hydroxylated α-cristobalite SiO₂(101) (single silanols, 4.9 OH/nm²), band of the antisymmetric C-H stretch of CH3 bonded to Si (4 modes per cell) at the reacting site after the step O-H* + SiMe3(OEt) → O-SiMe2(OEt)* + CH4, 1.6 nm² supercell by PBEsol (remark: not checked against measurements; the product may have lower forms; rough, from few k-points) → IR intensity per cell summed over both in-plane directions 11 km/mol